Simulation summary

Crystal, Symmetry, Case, Functional, Remark, Result
4H-SiC, -, "Pt-on-Si substitution (Pt(Si)), 4H polytype, charge -1, spin 3/2, on the hexagonal site of Si, about C3v symmetry, nucleus: Pt with 4 C at 2.07 to 2.09 Å, part of the defect and with the most spin", HSE06, "transition-metal guests' couplings missed their lab check; much of the isotropic part may be the PAW potential's error; the orbital term is left out, and may be large", isotropic ¹⁹⁵Pt hyperfine coupling a -513 MHz
amorphous In-Zn oxide (In:Zn = 1:5), -, "O atom (bonded to 1 In and 3 Zn; 2.97 Å from the defect) at an O vacancy with one H 4.0 Å away (charge -1; as H on metal; the missing O was bonded to 4 Zn; the metals nearest to the vacant site are In at 1.9 Å, Zn at 2.0 Å, Zn at 2.0 Å, Zn at 2.0 Å and In at 3.2 Å)", r2SCAN, "not checked against measurements; a learned potential made the glass; it may ionize in a larger cell; metals trap two of the electrons, and in HSE06 such forms are almost never as stable as charge +1; without the cell's charged background, about 0.2 eV higher per unit of positive charge; with the core hole its sign may differ", initial-state O 1s binding-energy shift (relative to its element's mean in the defect-free film) 0.29 eV; initial-state O 1s binding-energy shift (relative to the same atom without the defect) 0.01 eV
Al1 Ni1, "Pm-3m, No. 221", "randomly distributed Mg_Al substitutional defects, 25.0 per 100 lattice sites, or 50% of the Al sites, atoms at rest, averaged over directions", PBEsol + Kubo-Greenwood, -, residual resistivity 9.3 μΩ cm; residual resistivity per defect concentration 0.37 μΩ cm per % of sites
bimolecular gas-phase exchange AlF3 + BBr3 → AlBrF2 + BBr2F, -, -, PW6B95-D3(BJ)//ωB97X-D3(BJ), not checked against measurements, "transition-state enthalpy at 298 K (relative to the separated reactants, singlet path, step 2 of 2) -74.6 kJ/mol"
[WO(H3SiO4)(OH)2(H2O)2] in aqueous solution, -, "distorted octahedral, doublet, ligand bound by 1 O, protonated at O ×3; ligand, in any protonation state: silicate", B3LYP-D4/C-PCM with no outer waters, -, bond length from W to the ligand's O 2.024 Å; bond length from W to oxo 1.724 Å; shortest bond length from W to hydroxide 1.953 Å; longest bond length from W to hydroxide 1.971 Å; shortest bond length from W to water 2.177 Å; longest bond length from W to water 2.406 Å
sinoite (Si2N2O), -, "C–C defect pair (C(N)–C(N)), charge 0, spin 1, about C1 symmetry, nucleus: C with 3 Si at 1.81 to 1.82 Å, part of the defect and with the most spin", r2SCAN on HSE06 geometries, in a test radical the isotropic part was over 25% off the all-electron value, isotropic ¹³C hyperfine coupling a 67.5 MHz; axial ¹³C hyperfine coupling b (A∥ = a + 2b) 33.2 MHz
interstitial H near the interface of Si3N4 on the polar faces of GaN, -, "2.7 Å into the amorphous Si3N4 from interface 1, the Ga face, (0001), of GaN against Si3N4, bonded to 1 N at charge +2, bonded to 1 Si at charge -1, Fermi level at the VBM of GaN, against H2 molecules", r2SCAN, "one site in one model; the H stays a proton, with its electrons on the stack's own atoms; not checked against measurements", formation energy (charge 0) 0.73 eV
an α-In2Se3-type monolayer of Ga2SSe2 (Se-Ga-S-Ga-Se from the bottom), -, "in a form with both metals fourfold, on the polar form's lattice", PBEsol, not checked against measurements, energy relative to the polar form 71.47 meV per 5-atom cell
bare Cu2O(111), -, "reaction WF6 → WF5* + F* (dissociative adsorption), 1.24 nm² cell", rev-vdW-DF2//r2SCAN+rVV10, not checked against measurements; other bonds change too, reaction energy (from the separated reactants to the product) -1.11 eV
"amorphous SiO2 of ordinary density, built by bond switching", -, "one HCl molecule, at one cell's lowest site, centred 2.74 Å from the nearest atom of the undisturbed glass, closest contact H to O 1.74 Å, at rest", r2SCAN+rVV10, the glass is a bond-switching model, Bader charge of the molecule -0.01 e; bond length in the molecule 1.299 Å; largest displacement of an atom of the glass 0.16 Å; strain energy of the glass 0.08 eV
uncovered (110) face of molybdenum, -, "band of the C-H stretch of CH3 bonded to N (the higher in wavenumber of 2 such; 2 modes per cell) at the reacting site before the step NMe2* → NMe* + CH3* (earlier: NMe2 is adsorbed alone), 1.1 nm² cell", rev-vdW-DF2, -, mean length of the stretching bonds 1.108 Å
Si, -, "Cr–Zn defect pair (Cr(i)–Zn(Si)), charge -1, spin 5/2, about C3v symmetry, nucleus: Si with 4 Si at 2.36 Å, 4.59 Å from the atom with the most spin, mean of 3 alike", PBEsol on HSE06 geometries, the isotropic part lacks core polarization, isotropic ²⁹Si hyperfine coupling a -4.59 MHz; axial ²⁹Si hyperfine coupling b (A∥ = a + 2b) -0.10 MHz